With SCAN, we obtain for Ta<sub>6</sub>CN<sub>2</sub> [C2/m] (+2.4% (001) biaxial strain) a N(E) within ~0.2 eV of E<sub>F</sub> of 0.414 states/eV per atom.

Calculations on orthorhombic lanthanum orthotantalate (-3.6% (001) biaxial strain) with DFT (PBE) (remark: doubtful) yield an average electron effective mass of 2.36 m_e.

With DFT (r2SCAN), we obtain for tungstic oxide [P1] (remark: doubtful) a hole effective mass m<sub>h</sub>* harmonically averaged over directions of 2.648 m_e.

Calculations on Ir5B4 [P63/mmc] (+3% biaxial strain in the (0001) plane) with PET-OMAD-S (machine-learned potential) yield a total energy per atom referenced to zero strain of 17.32 meV atom⁻¹ and a half-trace of the in-plane stress tensor (compression negative) of 8.847 GPa.

With RPBE, we obtain for brookite titania (+0.5% (001) biaxial strain) a hole effective mass m<sub>h</sub>* harmonically averaged over directions of 1.520 m_e. Measurements on unstrained TiO2 (anatase, I41/amd) find a hole mass of 0.8 m_e (298 K).

Calculations on TiSnS<sub>4</sub> (titanium tin sulfide) [Pc] with DFT (PBEsol) yield a length of lattice vector a of 5.940 Å, a lattice constant b of 6.305 Å, a unit-cell parameter c of 6.151 Å, a mass per unit volume of 4.295 g/cm3, a mean nearest-neighbor separation of 2.454 Å and a conventional-cell β of 98.25 deg.

Calculations on MgCd<sub>2</sub>ZnO<sub>4</sub> (magnesium cadmium zinc oxide) [P3m1] (-1% (11-20) biaxial strain) with DFT (PBE) yield a strain along the (11-20) plane normal of 1.227 %.

Calculations on ordered Ga<sub>0.5</sub>Al<sub>1.5</sub>O<sub>3</sub> [R3] (+0.75% (0001) biaxial strain) with MACE-MPA-0 (machine-learned potential) (remark: without LO-TO splitting) yield a highest-frequency Γ mode without LO–TO splitting of 697 cm⁻¹.

With DFT (PBE), we obtain for Ga<sub>5</sub>AlAs<sub>6</sub> (gallium aluminum arsenide) [Cm] (+0.75% (001) biaxial strain) a theoretical minimum direct energy gap of 0.257 eV.

With DFT (PBE), we obtain for YBiIn<sub>2</sub>O<sub>6</sub> (yttrium bismuth indium oxide) [P-3m1] (under biaxial strain of +4.5% in the (0001) plane, other dimensions fixed) a theoretical band gap E<sub>g</sub> of 1.39 eV.

With PBE+D3(BJ), we obtain for InGaSSe [P3m1] (+2.4% (0001) biaxial strain) an atomic volume of 26.0 Å^3/atom.

With DFT (PBE), we obtain for Mn2SiGe [P21] (+3.38% shear strain between [100] and [010]) a mean nearest-neighbor separation of 2.329 Å, a minimum first-shell coordination distance d<sub>min</sub> of Mn of 2.278 Å and a distance from manganese to the furthest atom in its first coordination sphere of 2.912 Å.

With DFT (PBEsol), we obtain for Ag4PdNiSn2 [P-4m2] (remark: doubtful) a DOS(E<sub>F</sub>) of 0.429 states/eV per atom.

With DFT (LDA), we obtain for NbWS<sub>2</sub>Se<sub>2</sub> [Pm] (+0.75% [010] uniaxial strain) a N(E) within ~0.4 eV of E<sub>F</sub> of 0.382 states/eV per atom.

Calculations on CdZnSiO<sub>4</sub> [Pmma] with DFT (PBE) yield a mass per unit volume of 5.626 g/cm3, a mean nearest-neighbor separation of 1.887 Å, a length of lattice vector a of 6.029 Å, a lattice constant b of 3.013 Å, a unit-cell parameter c of 8.770 Å and a mean Si-site bond distance (CN = 6) of 1.883 Å.

Calculations on BaSrHfSnO<sub>6</sub> [P4<sub>2</sub>/mmc] with MACE-MPA-0 (machine-learned potential) yield a formation enthalpy of -2.93 eV per atom.